DFT results

## Sc6Fe3Zn3B2C in C2/m
PBEsol results
remark: doubtful: the cell and its end members may not have kept one structure
energy of mixing from Sc2FeZnC and Sc2FeZnB in the P4/mmm structure: -0.317 meV/atom

## trigonal Mo2SnS6 in P3m1, Te dopant on a S site (Te_S) (site 5 of 6), 1/24 substitution
HISS results
calculated widest gap near the Fermi level: 0.451 eV
calculated gap between filled and empty levels: 0.451 eV

## ScBi3S6 in P21/m, neutral Bi vacancy (site 1 of 3), 40-atom cell, from the pure elements
rev-vdW-DF2 results
remark: doubtful: it includes the strain energy of another functional's geometry
formation energy: 2.49 eV

## GeBiSbTe4 in C2/m, sheet, 2 layers
LDA results
hole mass (harmonic mean over directions): 0.357 m_e

## Zn2BiSbO6 in R-3, F substituting for O, 1 in 18
r2SCAN results
lattice constant a: 5.359 Å
lattice constant c: 16.18 Å
change in volume per atom: 2.259 %

## rhombohedral MgZr2N (11-20) in R3m, 8.2-Å-thick slab
r2SCAN results
density of states within about 0.2 eV of the Fermi level: 0.747 states/eV per atom

## Ta2Co3Sn, film with its surfaces parallel to the (10-10) planes, thickness ≈ 13 Å, indices referred to the ordered cell, Ni substituted for the outermost Co
r2SCAN results
density of states within about 0.2 eV of the Fermi level: 1.138 states/eV per atom

## tetragonal ScHfZrZn3 in I4/mmm
r2SCAN results
calculated band gap: 0.00 eV